Computed values

single Se atom on suspended graphene containing a double vacancy
functional: r2SCAN+rVV10
remark: bonds of the sheet break open; only between two bound sites, not for getting free
zero-point-energy correction to the through-sheet barrier measured from the adsorption minimum: -0.01 eV

one Cl atom on free-standing graphene with a single C vacancy whose 3 rim atoms are replaced by N
functional: r2SCAN+rVV10
remark: bonds of the sheet break open; the atom probably desorbs more easily than it passes
zero-point-energy correction to the through-sheet barrier measured from the adsorption minimum: 0.02 eV

one H atom on free-standing graphene with a Stone-Wales defect
functional: r2SCAN+rVV10
remark: bonds of the sheet break open; the atom probably desorbs more easily than it passes
zero-point-energy correction to the through-sheet barrier measured from the adsorption minimum: -0.01 eV

one N atom on free-standing monolayer 1H-MoS2 with two S vacancies, one in each face and as close as they can be
functional: r2SCAN+rVV10
remark: bonds of the sheet break open; only between two bound sites, not for getting free; leaving the opening costs more
zero-point-energy correction to the through-sheet barrier measured from the adsorption minimum: -0.02 eV

one F atom on free-standing monolayer 1H-WS2 with one S vacancy in the upper face
functional: r2SCAN+rVV10
remark: bonds of the sheet break open; the atom probably desorbs more easily than it passes
zero-point correction to the barrier to pass through the sheet from where it lands (from above): 0.00 eV